| Formula | Space group | Functional | Mixing enthalpy with respect to Cm Al2TaNbO8 and Cm Sc2TaNbO8 [meV atom⁻¹] |
|---|---|---|---|
| ScAlTaNbO8 | Cm | DFT (PBEsol) | 30.56 |